We ran r2SCAN+rVV10 on a surface Ga atom (bonded to 3 O, and to F of the adsorbate; 0.1 Å below the adsorbate-free surface's top heavy atom; one of 3 alike) beside intact adsorbed MoF6 on pristine (010) facet of β-phase Ga2O3 (adsorption density 0.73 nm⁻²) (remark: the surface is metastable, as it has a lower form; partly dissociated, with a bond stretched by over 18%; at best metastable, as a reacted form is lower; a bond of the surface opens) and found that its shortest bond length Ga-O is 1.75 Å, its longest bond length Ga-O is 1.90 Å and its bond length Ga-F (to the adsorbate) is 1.86 Å.